{"formula": "tetragonal ZrSiAs", "sg": "P4/nmm", "case": "(001) facet", "xc": "DFT (r2SCAN)", "surface energy [J/m²]": 0.74}
{"formula": "Ti2VN3", "sg": "C2/m", "xc": "DFT (r2SCAN)", "bulk modulus [GPa]": 278}
{"formula": "triclinic Os2SbP7", "sg": "P1", "xc": "DD-r2SCANH with spin-orbit coupling", "excess of the least direct gap over the band gap by DD-r2SCANH [eV]": 0.28}
{"formula": "monoclinic Y5Te4Se4", "sg": "P2/m", "case": "(001) facet", "xc": "r2SCAN+rVV10", "work function [eV]": 6.63}
{"formula": "tetragonal InGa3Te4", "sg": "I422", "xc": "DFT (PBEsol)", "calculated band gap [eV]": 0.00}
{"formula": "triclinic Ag7CdMnIn7Te12Se4", "sg": "P1", "xc": "r2SCAN+rVV10", "net moment [μB per atom]": 0.00}
{"formula": "monoclinic LiBaAl3N4", "sg": "Cm", "xc": "r2SCAN+rVV10", "density [g/cm³]": 4.35, "energy above competing phases [meV/atom]": 59, "cohesive energy [eV/atom]": 5.12}
{"formula": "Ga2O3", "sg": "P63/mmc", "case": "(10-14) surface", "xc": "DFT (r2SCAN)", "surface energy [J/m²]": 1.21}